4H-SiC, substitutional fluorine on the carbon site (F_C), quasi-cubic (k) C site, total magnetic moment 0 μB for q = +3 and 1 μB for q = +2, metastable configuration for q = +3
functional: DD-r2SCAN
remark: one charge is never the lowest (negative U); such values missed their lab check
classical (Franck-Condon) emission energy for radiative electron capture at charge +3: 1.77 eV
vertical photoionization energy for electron emission from charge state +2: 3.03 eV
Eem^vert (h⁺ capture, initial q = +2): 0.48 eV
Franck-Condon photoionization energy for hole release from charge +3: 1.73 eV

H₂SO₄-mediated Ga–O bond scission in the Ga₂O₃ model cluster Ga(OH)₂(H₂O)-OGa(OH)₂(H₂O) in water, with 3 extra waters treated explicitly, 1 mol L⁻¹ preassembled etchant, metal first coordinates the incoming group
functional: ωB97M-V/C-PCM//B3LYP-D4
remark: this method missed its lab check; the metal has fewer neighbors than in many solids, so may react far more easily than its film; the metal may hold too few waters; ωB97M-V's barriers on metals are below measured ones; forms with a further bridge, which can be much lower, were left out
Gibbs energy of activation at 25 °C taken as the largest increase from the reactants or any preceding minimum: 67.3 kJ/mol
log10 of the reaction rate per bond in 1/s from the Eyring equation at 25 °C with the preassociated etchant complex at 1 M: 1.0

amorphous multicomponent oxide with In, Ga and Zn cations in a mole ratio of 1:3:2, In atom (bonded to 6 O; 2.86 Å from the defect) at interstitial H (charge +1; as a hydroxyl; nearest metals Ga at 2.4 Å, Zn at 2.6 Å, In at 2.6 Å, Ga at 2.7 Å and Zn at 2.9 Å)
functional: HSE06 on r2SCAN geometries
remark: such values missed their lab check, which had only other elements; a learned potential made the glass
¹¹⁵In C_Q: 333 MHz

the gas-phase reaction W(NtBu)2(NMe2)2 + H2O → W(NtBu)2(NMe2)(OH) + HNMe2
functional: transition-state theory on ωB97M(2)//PBE0-D3(BJ)
remark: not checked against measurements; the barrier from the reactants' complex may be much higher
decadic logarithm of the rate per molecule (s⁻¹) at T = 200 °C with 100 Pa of the co-reactant: -1.4
decadic logarithm of the rate per molecule (s⁻¹) at T = 300 °C with 100 Pa of the co-reactant: -0.9
decadic logarithm of the rate per molecule (s⁻¹) at T = 400 °C with 100 Pa of the co-reactant: -0.6